CaAlSiH (space group P3m1)
functional: HSE
calculated E$_g$ (direct): 1.69 eV

ThRhC$_2$ (space group Amm2)
functional: r²SCAN
bulk modulus B$_0$: 183 GPa

TaNbO5 (space group Pnma)
functional: HSE
remark: without LO-TO splitting
top zone-centre optical mode: 1040 cm^-1

magnesium carbodiimide (space group R$\bar{3}$m)
functional: r²SCAN+rVV10
elastic shear modulus: 27 GPa
modulus of elasticity: 76 GPa

Tm$_2$Ta$_3$Si$_4$ (space group P2$_1$/c)
functional: r²SCAN
ρ: 10.56 g cm⁻³
formation energy with respect to competing phases: -72 meV atom⁻¹
N(E$_F$): 0.38 per eV per atom

Na$_2$Mg$_3$F$_8$ (space group C2/m)
functional: r²SCAN+rVV10
calculated band-gap energy: 7.6 eV

L10 FeNi, (101)-oriented surface
functional: r²SCAN
surface energy σ: 2.3 J m-2

Mg2GaSbO6 (space group R3)
functional: r²SCAN
a-axis lattice thermal conductivity at room temperature (r2SCAN, phonon BTE): 11.88 W/mK
component of the lattice thermal conductivity tensor along b at room temperature (DFT-r2SCAN, BTE): 11.88 W/mK
phonon thermal conductivity along the c axis at room temperature from r2SCAN Boltzmann transport calculations: 13.64 W/mK
phonon MFP at 50% of cumulative κ$_L$ at room temperature from the Boltzmann transport equation with r2SCAN: 71.7 nm
isotopically pure average lattice thermal conductivity at room temperature (r2SCAN, BTE): 12.57 W/mK
4ph scattering rate Γ$_{4ph}$ normalised by the total rate for heat-carrying modes at room temperature (BTE with r2SCAN force constants): 3.9 %

YAgS$_2$ (space group R3m)
functional: HSE06+D3
cell volume per atom: 23 Å^3/atom

Cs$_2$Zn$_3$S$_4$ (space group Ibam)
functional: r²SCAN
calculated band-gap energy: 3.5 eV

ordered BeGeSb$_{1.5}$P$_{0.5}$ (space group C2)
functional: HSEsol
calculated band-gap energy: 0.5 eV

Ca$_{10}$InNb$_5$O$_{24}$ (space group P1)
functional: G₀W₀@r²SCAN
G0W0 Fermi surface complexity factor for electrons: 2.1
m$_e$* (G0W0, lightest direction): 1.20 mₑ
assured electron Fermi-surface complexity factor N$_v$*K* at the G₀W₀ level: 2
assured G0W0 electron DOS effective mass: 3.18 mₑ

beta-TiCu$_3$, (010)-oriented surface
functional: r²SCAN
surface energy σ: 2.1 J m-2

CaCuSn (space group Imm2)
functional: r²SCAN
Fermi velocity (RMS average): 4.96 10⁵ m/s
ω$_p$ (E ∥ a): 4.05 eV
ω$_p$,b: 2.30 eV
plasma frequency ω$_p$ along c: 2.70 eV

Nb$_2$Mn$_3$Al (space group P6$_3$/mmc)
functional: r²SCAN
bulk modulus B$_0$: 113 GPa

ThPtSi (space group P$\bar{6}$m2)
functional: r²SCAN
ρ: 11.84 g cm⁻³
formation energy with respect to competing phases: 19 meV atom⁻¹
cohesive energy (E$_{coh}$): 6.66 eV/atom
N(E$_F$): 0.61 per eV per atom

Ti$_4$Cd$_3$ (space group I4/mmm), (001)-oriented surface
functional: r²SCAN
surface energy σ: 1.0 J m-2

BaBAsO5 (space group P3121)
functional: r²SCAN
static dielectric constant ε$_0$: 9

Sc3GeS2 (space group Immm)
functional: r²SCAN+rVV10
ρ: 4.03 g cm⁻³
formation energy with respect to competing phases: -9 meV atom⁻¹
cohesive energy (E$_{coh}$): 5.60 eV/atom
N(E$_F$): 0.29 per eV per atom

Cu$_2$CoO$_3$ (space group Pmmn)
functional: r²SCAN
elastic shear modulus: 48 GPa
modulus of elasticity: 126 GPa

CrTi$_3$Te$_6$ (space group C2/m)
functional: r²SCAN
ΔH$_f$: -0.7 eV/atom

Ba2NdAlO5 (space group P21), (101) surface
functional: r²SCAN+rVV10
surface energy σ: 1.2 J m-2

Y$_4$CN (space group Imma), (101)-oriented surface
functional: r²SCAN
surface energy σ: 1.2 J m-2

In$_2$AlN$_3$ (space group Cmc2$_1$)
functional: G₀W₀@r²SCAN
calculated E$_g$,dir − E$_g$ (G0W0, no excitonic effects): 0.00 eV